Simulation summary

With HSE06, we obtain for a Ga vacancy near the interface between Al2O3 and As-terminated In0.5Ga0.5As(001) (d = 2.4 Å from interface 2 into In0.5Ga0.5As, bottom As-terminated (001) face of In0.5Ga0.5As facing Al2O3, 4-fold As coordination) (remark: one site in one model; one charge is only metastable; the defect moves or rebonds away from this site; this method missed its lab check; includes rebonding) a vertical trap level above EV of In0.5Ga0.5As, charge state 0 → +1 of 0.52 eV, a Franck-Condon relaxation energy in charge state +1 after the vertical transition from 0 of 0.60 eV and an offset ΔQ of the potential energy minima in the configuration coordinate diagram, +1/0 of 7.0 amu^½ Å.